Computed values

[Sb(C2O4)(OH)2]− in water, seesaw, singlet, ligand bound by 2 carboxyl O; ligand, in any protonation state: oxalate; B3LYP-D4/C-PCM with no outer waters; minimum Sb–O_carboxyl bond distance 2.138 Å; longest bond distance between Sb and a carboxyl O of the ligand 2.378 Å; shortest bond distance r(Sb–OH) 2.016 Å; largest Sb–O(hydroxido) bond distance 2.051 Å